Crystal, Space group, Theory, "E_mix (ref. ZrSe and ZrTe, both P4/nmm) [meV atom⁻¹]"
Zr4TeSe3, I4mm, RPA@r2SCAN, 33.41